Calculated properties

S2 Se1 Te1 Zn4 in #8 by M11 -> calculated smallest direct gap 6.926 eV
Ba1 F1 N1 Sr1 in #160 by HSEsol -> calculated smallest direct gap 2.971 eV
sodium magnesium mercury fluoride Na2MgHgF6 in #146 by HSEsol -> calculated smallest direct gap 4.990 eV
sodium disulfide in #160, on the lattice of NaSe by M06-2X -> calculated smallest direct gap 4.295 eV
Cd4 Se1 Te4 Zn1 in #44 by HSE06 hybrid DFT -> calculated smallest direct gap 1.454 eV
C3 Si2 Ti1 in #156, at 5 GPa by GW (G0W0@PBEsol) -> calculated smallest direct gap 1.857 eV
indium gallium aluminum nitride In2GaAlN4 in #160 by HSE06 hybrid DFT -> calculated smallest direct gap 1.600 eV
zirconium titanium platinum selenide ZrTiPtSe6 in #156 by BEEF-vdW (remark: doubtful: the gap is so narrow that the bands may be crossed or inverted) -> calculated smallest direct gap 0.232 eV
Ge2 O3 in #14 by HSE06 hybrid DFT -> calculated smallest direct gap 3.046 eV
Br1 F3 Pd1 Rb1 Tl1 in #6, +2% biaxial strain in the (001) plane, other dimensions held by HSE06 hybrid DFT -> calculated smallest direct gap 3.018 eV
Mg2CdZnTe4 in Pmm2, +1.12% shear strain between [010] and [100] by WC -> calculated smallest direct gap 1.364 eV
Al1 Bi1 Br1 S4 Sb1 in #8, -2.4% biaxial strain in the (001) plane by B1WC -> calculated smallest direct gap 2.470 eV
magnesium cyanamide in #62 by WC -> calculated smallest direct gap 4.355 eV
Cd4 S4 Se1 Zn1 in #160, +3.6% biaxial strain in the (0001) plane, other dimensions held by PBEsol+U -> calculated smallest direct gap 0.824 eV
HgGeF6 in R-3 by r2SCAN meta-GGA -> calculated smallest direct gap 3.449 eV
Ge1 Mg4 N8 Si3 in #1, -1.2% uniaxial strain along [010] by PBE0 -> calculated smallest direct gap 6.303 eV